Relaxed structures from a DFT study of the reaction HF* → F* + H* on Si-terminated MnP-type RhSi(011) (axes b < a < c) precovered with 17.7 F per nm²

They can include metastable forms and reference structures, such as a clean host or a free molecule. Learned potentials proposed many of the starting structures, and made any amorphous part.

A slab (F28Rh48Si48), relaxed in rev-vdW-DF2 with the first 48 atoms held:
124
Lattice="13.2151 0 0 -5.5688 11.9845 0 0 0 22.5" pbc="T T F"
Si 12.645 1.027 6
Si 5.431 1.414 6
Si 7.949 4.023 6
Si 0.735 4.41 6
Si 3.253 7.019 6
Si 9.255 7.406 6
Si -1.443 10.016 6
Si 4.559 10.403 6
Rh 10.353 0.718 6.726
Rh 1.421 2.201 6.726
Rh 5.657 3.714 6.726
Rh 9.94 5.197 6.726
Rh 0.961 6.71 6.726
Rh 5.244 8.194 6.726
Rh -3.735 9.707 6.726
Rh 0.548 11.19 6.726
Rh 3.475 0.243 6.992
Rh 7.711 1.756 6.992
Rh -1.221 3.239 6.992
Rh 3.015 4.752 6.992
Rh 7.298 6.235 6.992
Rh -1.681 7.748 6.992
Rh 2.602 9.231 6.992
Rh 6.838 10.744 6.992
Si 3.701 2.543 7.718
Si 9.702 2.93 7.718
Si -0.995 5.539 7.718
Si 5.006 5.926 7.718
Si 7.524 8.535 7.718
Si 0.31 8.922 7.718
Si 2.828 11.531 7.718
Si -4.386 11.918 7.718
Si 0.161 2.173 8.795
Si 6.162 2.559 8.795
Si 8.68 5.169 8.795
Si 1.466 5.556 8.795
Si 3.984 8.165 8.795
Si -3.23 8.552 8.795
Si -0.712 11.161 8.795
Si 5.289 11.548 8.795
Rh 6.848 0.35 9.521
Rh 11.084 1.863 9.521
Rh 2.152 3.346 9.521
Rh 6.388 4.859 9.521
Rh -2.544 6.343 9.521
Rh 1.692 7.856 9.521
Rh 5.975 9.339 9.521
Rh -3.004 10.852 9.521
Rh 4.212 1.394 9.739
Rh 8.4 2.887 9.67
Rh -0.487 4.405 9.737
Rh 3.739 5.906 9.722
Rh 8.033 7.399 9.79
Rh -0.971 8.875 9.81
Rh 3.374 10.391 9.78
Rh 7.583 11.925 9.827
Si 10.422 4.089 10.428
Si 5.763 7.021 10.435
Si 1.09 10.06 10.427
Si 9.107 0.758 10.542
Si 1.959 1.116 10.51
Si 8.242 9.716 10.523
Si 4.549 3.729 10.611
Si -0.188 6.727 10.587
Si 5.347 0.237 11.565
Si 11.632 0.704 11.618
Si 0.778 3.38 11.565
Si 9.169 6.252 11.559
Si -2.493 9.484 11.632
Si 4.626 9.259 11.656
Rh 2.346 8.834 12.042
Rh 11.618 3.02 12.095
Rh 8.767 4.023 12.066
Rh -2.46 11.818 12.14
Rh 7.377 1.097 12.241
Rh 2.815 4.338 12.185
Rh 6.579 10.343 12.172
Rh 6.099 4.79 12.266
Rh 4.534 6.977 12.331
Rh -0.246 10.031 12.277
Rh 0.634 1.235 12.362
Rh 0.196 5.502 12.44
Rh -1.918 7.11 12.396
Rh 8.756 8.468 12.396
Rh 4.678 2.309 12.453
Rh 4.178 11.667 12.503
Si 2.227 6.535 12.766
Si 6.764 2.926 13.42
F -4.773 11.389 13.697
F 9.192 4.869 14.114
F 0.613 8.64 14.102
Si -2.59 5.668 14.163
F 2.545 10.435 14.152
Si 1.681 11.835 14.19
F 1.168 2.397 14.279
Si 2.471 3.416 14.291
F -1.602 4.376 14.32
F 7.024 8.079 14.261
Si 6.272 9.527 14.333
Si 10.402 0.925 14.401
F 11.926 1.474 14.428
F 2.376 6.84 14.353
Si -0.731 7.747 14.369
F -3.94 9.386 14.407
F 0.185 11.227 14.427
F -2.462 11.448 14.435
Si 5.734 5.402 14.519
F 4.881 6.792 14.623
F 3.611 2.317 14.693
F 9.596 2.275 14.693
F 6.958 2.965 15.008
F 4.838 9.286 14.969
Si -3.861 10.929 15.153
F -0.154 6.561 15.281
F -1.512 8.734 15.328
F 4.819 4.473 15.44
F 7.035 5.706 15.38
F 7.074 10.251 15.539
F 7.606 0.442 15.618
F 2.143 4.277 15.579
F -2.762 6.305 15.61
F 10.318 0.009 15.695
F 1.133 0.27 15.848
F -3.402 10.231 16.513
